Calculated properties

O vacancy with 2 F added, near the interface between amorphous SiO$_2$ and the amorphous InGaZnO$_4$ beneath it (model 2), at a depth of 2.3 Å in amorphous InGaZnO$_4$ from interface 1 by r2SCAN (remark: one site in one model; the defect moves or rebonds away from this site; an unsure charge correction; a lower structure may be missing; not checked against measurements) -> passivation energy gain relative to 2 free F atoms (positive = bound), for the Fermi level at E$_V$ in a-InGaZnO$_4$ 5.76 eV, binding energy of 2 F relative to free atoms (positive = bound), with the Fermi level at midgap of amorphous InGaZnO$_4$ 7.27 eV, binding energy against dissociation into 2 free F atoms (positive = bound), at E$_F$ = E$_C$ of amorphous InGaZnO$_4$ 8.78 eV
V_O–2F complex near the interface of a-Al$_2$O$_3$ on a-InGaZn$_4$O$_7$, at a depth of 0.2 Å in amorphous InGaZn$_4$O$_7$ from interface 2 by r2SCAN (remark: one site in one model; not checked against measurements) -> total binding energy with respect to 2 isolated F atoms (positive = stable), with the charge state held at 0 10.65 eV
V_O–2F complex near the interface of a-HfO$_2$ on a-In$_2$O$_3$, at a depth of 2.0 Å in amorphous HfO$_2$ from interface 1 by r2SCAN (remark: one site in one model; a lower structure may be missing; not checked against measurements) -> passivation energy gain relative to 2 free F atoms (positive = bound), for the Fermi level at E$_V$ in a-In$_2$O$_3$ 6.75 eV, binding energy of 2 F relative to free atoms (positive = bound), with the Fermi level at midgap of amorphous In$_2$O$_3$ 7.62 eV, binding energy against dissociation into 2 free F atoms (positive = bound), at E$_F$ = E$_C$ of amorphous In$_2$O$_3$ 8.74 eV
V_O–2F complex near the interface of a-Al$_2$O$_3$ on a-InGaZnO$_4$, at a depth of 1.5 Å in amorphous InGaZnO$_4$ from interface 1 by HSE06 (remark: one site in one model; the carrier is trapped on other atoms nearby; not checked against measurements) -> total binding energy with respect to 2 isolated F atoms (positive = stable), with the charge state held at 0 9.47 eV